Formula & Case & Method & Remark & Result \\
\hline
gas-phase reaction Al(CH3CH(CH3)O)(CH3)2 + Si(O)(OSiH3)3 → Al(CH3CH(CH3)O)(CH2)(CH3) + Si(OH)(OSiH3)3 & second reactant: a molecular model of a non-bridging oxygen, which is an Si-O radical; surface modeled: silica & CCSD(T)//ωB97X-D3(BJ) & not checked against measurements; the pair has a much lower bound form, so the molecule may stay on the site instead & reaction enthalpy at 298 K -103.7 kJ/mol \\
the gas-phase reaction BH2(tBu) → BH + isobutane & - & PBE0-D3(BJ) & not checked against measurements & reaction enthalpy at 298 K 365.8 kJ/mol; reaction entropy at 298 K and 1 bar 130 J/(mol K) \\
gas-phase reaction CrO2Cl2 + HF → CrO2FCl + HCl & - & r²SCAN-D4//PBE0-D3(BJ) & not checked against measurements & reaction enthalpy at 298 K 1.0 kJ/mol \\
gas-phase reaction CH3CH2SH + cyclo[OSiH2OSiH2] → CH3CH2SSiH2OSiH2OH & second reactant: a molecular model of a siloxane ring of two Si; surface modeled: silica & r²SCAN-D4//ωB97X-D3(BJ) & not checked against measurements & reaction enthalpy at 298 K -87.5 kJ/mol \\
bimolecular gas-phase exchange In(CH3)3 + Si2H6 → InH(CH3)2 + CH3SiH2SiH3 & - & ωB97M-V//ωB97X-D3(BJ) & not checked against measurements & reaction enthalpy at 298 K -20.7 kJ/mol; Gibbs energy of reaction at 100 °C and 1 bar -22.1 kJ/mol; Gibbs energy of reaction at 200 °C and 1 bar -22.9 kJ/mol; Gibbs energy of reaction at 300 °C and 1 bar -23.8 kJ/mol; Gibbs energy of reaction at 400 °C and 1 bar -24.7 kJ/mol \\
gas-phase reaction AlH(CH3)F → AlHF + CH3 & - & ωB97M(2)//PBE0-D3(BJ) & not checked against measurements & reaction enthalpy at 298 K 353.0 kJ/mol \\
gas-phase reaction of RhCl(PF3) with CH3CH2I giving the oxidative-addition product Rh(C2H5)ClI(PF3) & - & r²SCAN-D4//ωB97X-D3(BJ) & the same calculation in ωB97M-V missed its lab check on transition metals' reaction enthalpies & reaction enthalpy at 298 K -219.7 kJ/mol \\
gas-phase oxidative addition Rh(EtCp)(CO) + Si2H6 → Rh(EtCp)(SiH3)2(CO) & - & r²SCAN-D4//ωB97X-D3(BJ) & the same calculation in ωB97M-V missed its lab check on transition metals' reaction enthalpies & reaction enthalpy at 298 K -271.2 kJ/mol \\